Calculated properties

[the study of a defect (r2SCAN, against HSE06's band edges)] Sr2Al2O5 (Ima2), interstitial C: E_f(defect) at E_F = (E_V + E_C)/2 for the most favorable chemical potentials = 4.39 eV, interstitial formation energy at mid-gap (elemental reference) = 4.39 eV
[the study of a defect (r2SCAN, against HSE06's band edges)] CdTe, S_i defect: E_f(defect) at E_F = (E_V + E_C)/2 for the most favorable chemical potentials = 1.63 eV, interstitial formation energy at mid-gap (elemental reference) = 1.15 eV
[the study of a defect (r2SCAN+rVV10, against HSE06's band edges)] ordered Mg0.2Hg0.8S (No. 119), Al_i defect: E_f(defect) at E_F = (E_V + E_C)/2 for the most favorable chemical potentials = 0.19 eV, interstitial formation energy at mid-gap (elemental reference) = -2.33 eV
[the study of a defect (r2SCAN+rVV10, against HSE06's band edges)] ordered In0.25Al0.75Sb (No. 215), Cd_In defect: E_f(defect) at E_F = (E_V + E_C)/2 for the most favorable chemical potentials = 0.09 eV